{"formula": "Na2H2BiI", "sg": "Pm", "xc": "DFT-PBE", "mean first-shell distance at the Bi site [Å]": 1.862}
{"formula": "Bi2SSeTe", "sg": "R3m", "xc": "PBE+D3(BJ)", "remark": "doubtful: the result may have an error that comes from the set-up or the analysis", "mean first-shell distance at the Bi site [Å]": 2.954}
{"formula": "ordered AgBiS1.5Te1.5", "sg": "Cm", "xc": "DFT-PBEsol", "mean first-shell distance at the Bi site [Å]": 2.823}
{"formula": "manganese bismuth telluride (MnBiTe3)", "sg": "C2/m", "xc": "rev-vdW-DF2", "mean first-shell distance at the Bi site [Å]": 3.071}
{"formula": "KNaBi2O6", "sg": "R3", "case": "on the lattice of KNaNb2O6", "xc": "DFT-PBE", "remark": "doubtful: the result may have an error that comes from the set-up or the analysis", "mean first-shell distance at the Bi site [Å]": 2.093}
{"formula": "ordered Na0.5Li0.5BiO3", "sg": "R3", "case": "on the lattice of NaLiNb2O6", "xc": "DFT-PBEsol", "remark": "doubtful: the result may have an error that comes from the set-up or the analysis", "mean first-shell distance at the Bi site [Å]": 2.075}